First-principles data

Formula	Space group	System	Functional	Remark	Result
gas-phase ion-pair formation e⁻ + Et2O → OEt⁻ + C2H5⁺ + e⁻	-	parent molecule: diethyl ether	PBE0-D3(BJ)//ωB97X-D3(BJ)	not checked against measurements	thermodynamic threshold (T = 0 K) 10.07 eV
process H₂O + Si(OH)₃(OP(O)(OH)₂) → H₃PO₄ + Si(OH)₄ in the aqueous phase	-	undissociated solutes at 1 mol L⁻¹ in pure water, no explicit solvent molecules	ωB97M-V/C-PCM//B3LYP-D4	checked against only a few measurements	free energy of reaction ΔGr (T = 25 °C) -5.6 kJ/mol
vanadium disilicide	P6₂22	anti-site disordering, direction-averaged, atomic motion neglected, long-range order 0.50, ordered limit 1, random limit 0	LDA + Kubo-Greenwood on PBEsol geometries	not checked against measurements; the host has few or slow carriers, so it may be off severalfold; the lattice partly rebuilt itself on relaxing; a cell changed shape, which a film might not allow	electrical resistivity in the T → 0 limit 195 micro-ohm cm
bare RuAl(110)	-	surface Ru atom (bonded to H, 6 Al and 4 Ru, and to S of the adsorbate; 0.2 Å above the adsorbate-free surface's top heavy atom) beside reacted EtSH (split into C2H5S (on Ru) and H (on Ru)), coverage 1.00 per nm²	r2SCAN ΔSCF on r2SCAN+rVV10 geometries	its lab check passed, but had no case like this; other products may be lower	ΔBE(Ru 3d5/2) vs. the substrate peak 0.45 eV; Ru 3d5/2 core-level shift excluding final-state screening, relative to the same line of the substrate 0.49 eV; final-state (screening) contribution to the Ru 3d5/2 binding energy shift from the substrate line -0.04 eV
amorphous indium zinc oxide with an atomic In:Zn ratio of 1:1	-	metal atom (of those within 4 Å) whose 1s level changes most at an O vacancy (charge +2)	HSE06 ΔSCF on r2SCAN geometries	not checked against measurements; a learned potential made the glass; without the cell's charged background, about 0.2 eV higher per unit of positive charge; some sites include a lasting rearrangement of the glass	mean shift in Zn 2p core-electron binding energy (ΔCEBE) across 9 sites where the atom is zinc, measured from that element's average in the defect-free film 0.50 eV; ΔEB(Zn 2p) relative to the Zn average in the defect-free film (minimum of 9 Zn sites) -0.05 eV; shift in Zn 2p core-electron binding energy (ΔCEBE) from the Zn average of the film without defects, maximum of 9 zinc sites 1.00 eV; Zn 2p core-level shift (CLS) averaged over the 3 sites with 3 O as bonded neighbours and referenced to the mean Zn binding energy in the defect-free film 0.78 eV; Zn 2p core-level shift (CLS) averaged over the 6 sites with 4 O as bonded neighbours and referenced to the mean Zn binding energy in the defect-free film 0.36 eV
carbon	Fd3̄m	O on a lattice site (O_C), charge state 0, 2 unpaired spins	HSE06 (partly with r2SCAN force constants) + T-matrix and Boltzmann transport	the same calculation in r2SCAN missed its lab check; leaves out scattering by the defect's spin or reorientation; from a small supercell, whose images affect the defect strongly	defect concentration giving ΔκL/κL,0 = −10% at room temperature 2.2e+18 cm^-3; defect concentration giving ΔκL/κL,0 = −50% at room temperature 3.5e+19 cm^-3
gas-phase reaction Si(CH3)2(N(CH3)2)2 + SiF(OSiH3)3 → SiF(CH3)2(N(CH3)2) + Si(OSiH3)3(N(CH3)2)	-	second reactant: a molecular model of a fluoride; surface modeled: silica	transition-state theory with Eckart tunneling on ωB97M-V//ωB97X-D3(BJ)	not checked against measurements	log₁₀[k∞(100 °C)/(cm³ molec⁻¹ s⁻¹)] -27.1; log₁₀[k∞(200 °C)/(cm³ molec⁻¹ s⁻¹)] -25.1; log₁₀[k∞(300 °C)/(cm³ molec⁻¹ s⁻¹)] -23.8; log₁₀[k∞(400 °C)/(cm³ molec⁻¹ s⁻¹)] -22.8
zinc sulfide	F4̄3m	1/2[11̄0](111) slip, shuffle-set slip, 10×10²⁰ valence-band holes per cubic centimeter	r2SCAN	not checked against measurements	unstable stacking energy, atoms relaxed only perpendicular to the fault plane 945 mJ/m²; fractional slip displacement at the energy maximum, relaxed only along the plane normal 0.5; maximum restoring stress, relaxation along the plane normal only 8.40 GPa